Simulation summary

| compound | symmetry | system | theory | calculated direct gap E_g^dir [eV] |
|---|---|---|---|---|
| MnBaO3 | No. 186 | on the r2SCAN+U structure | mBJ | 3.43 |